Computed values

When the reaction Mg-O + NH3 → Mg-NH2 + H-O of one molecule with one Mg-O bond in non-crystalline CaMgSi₂O₆ (at one 2.01 Å bond picked for a low transition state, with the attacked Mg bonded to 4 O, and the leaving O to 1 Si, 2 Mg and 1 Ca at angles of 87°, 113° and 126° to the bond) is calculated with r²SCAN+rVV10 (remark: this method missed its lab check on reaction energies; a learned potential made the glass; other bonds change too; the search is unsure in glasses with a metal), the Δ_rG at 25 °C and gas partial pressures of 1 bar each is 0.79 eV, the Δ_rG at 400 °C and gas partial pressures of 1 bar each is 1.44 eV and the Δ_rG at 900 °C and gas partial pressures of 1 bar each is 2.25 eV.